| crystal | symmetry | system | method | remark | E_f [eV] |
|---|---|---|---|---|---|
| Ca1 Ge2 Pd1 Ru1 | I-4m2, No. 119 | neutral Ge interstitial (Ge_i), relative to the pure elements, supercell of 25 atoms | SevenNet-0 (machine-learned potential) | - | 1.70 |
| ordered In0.5Al0.5O | R-3m, No. 166 | neutral Al monovacancy (V_Al), relative to the pure elements, supercell of 28 atoms | SevenNet-0 (machine-learned potential) | - | 7.90 |
| Ag2 Mg1 Pt5 | C2/m, No. 12 | neutral interstitial B (B_i), relative to the pure elements, supercell of 32 atoms | SevenNet-0 (machine-learned potential) | - | -0.93 |
| Si1 Ti2 | P31m, No. 157 | neutral Ti monovacancy (V_Ti) (11-fold site), Si-rich limit, 27-atom supercell | HSE06 | doubtful: it includes the strain energy of another functional's geometry | 3.14 |
| As1 Ca1 H1 Zn1 | R-3m, No. 166 | neutral Ca interstitial (Ca_i), relative to the pure elements, supercell of 56 atoms | TM | doubtful: it includes the strain energy of another functional's geometry | 1.89 |
| Al1 Co1 Fe4 | P4/mmm, No. 123 | neutral Fe-on-Al antisite defect (Fe_Al), relative to the pure elements, supercell of 24 atoms | PBEsol | - | 0.58 |
| TiCuAl6 | Cmmm | neutral Cu-on-Ti antisite, 32-atom cell, from the pure elements | PET-OMAD-S (machine-learned potential) | - | 1.54 |
| Al6 Cu2 Ir1 Ru3 | P4mm, No. 99 | neutral Ru-on-Al antisite defect (Ru_Al) (site 4 of 6), relative to the pure elements, supercell of 48 atoms | SG4 | doubtful: it includes the strain energy of another functional's geometry | 2.14 |
| Ag1 Cu3 Pt1 | I4mm, No. 107 | neutral Cu monovacancy (V_Cu) (next to 9 Cu and 4 Pt), relative to the pure elements, supercell of 45 atoms | PBEsol | - | 1.22 |
| Ca1 Cd1 F6 Rb2 | Fm-3m, No. 225 | neutral Ca interstitial (Ca_i), relative to the pure elements, supercell of 40 atoms | PBEsol | - | 3.08 |
| C3 Ge2 Si3 | Amm2, No. 38 | neutral C monovacancy (V_C) (site 2 of 2), relative to the pure elements, supercell of 32 atoms | r²SCAN | doubtful: it includes the strain energy of another functional's geometry | 1.53 |
| Au1 Cd1 Cs2 O1 | P-1, No. 2 | neutral Au-on-Cd antisite defect (Au_Cd), relative to the pure elements, supercell of 30 atoms | PBEsol | - | 0.41 |
| Ca2 Cu1 P3 Pt7 | I-4m2, No. 119 | neutral Cu interstitial (Cu_i), relative to the pure elements, supercell of 26 atoms | HSE06 | doubtful: it includes the strain energy of another functional's geometry | 0.47 |
| Zr2Sn | Pnma | neutral Zr interstitial, 24-atom cell, Zr-rich | HSE06 | doubtful: it includes the strain energy of another functional's geometry | 4.67 |
| As1 Ga4 P2 Sb1 | Pm, No. 6 | neutral Sb-on-As antisite defect (Sb_As), relative to the pure elements, supercell of 32 atoms | r²SCAN | - | 0.69 |
| Ba4 O10 Sc3 | I4/mmm, No. 139 | neutral Sc monovacancy (V_Sc) (site 2 of 2), relative to the pure elements, supercell of 34 atoms | PBEsol | - | 14.33 |